Computed values

When an In atom (bonded to 6 O; 2.83 Å from the defect) at interstitial H (charge -1; as a hydroxyl; nearest metals Zn at 2.5 Å, Zn at 2.6 Å, In at 2.6 Å, In at 2.8 Å and Ga at 2.9 Å) in amorphous InGaZnO4 is calculated with r²SCAN (remark: such values missed their lab check, which had only other elements; a learned potential made the glass; metals trap two of the electrons, and in HSE06 such forms are almost never as stable as charge +1; includes a lasting rearrangement of the glass), the ¹¹⁵In nuclear quadrupole coupling constant (C_Q) is -177 MHz and the electric field gradient asymmetry parameter is 0.34.